We ran rev-vdW-DF2 on solid Ti(C5H5)2(CH3Se)2 (CH3Se has SMILES C[Se-]) (molecules packed in space group P41212, Z(primitive) = 4) and found that its mean Ti-Se bond length is 2.539 Å, its mean Ti-C bond length is 2.385 Å, its minimum intermolecular Se–H distance is 2.82 Å, its minimum intermolecular C–H distance is 2.78 Å and its shortest intermolecular carbon–carbon contact distance is 3.47 Å.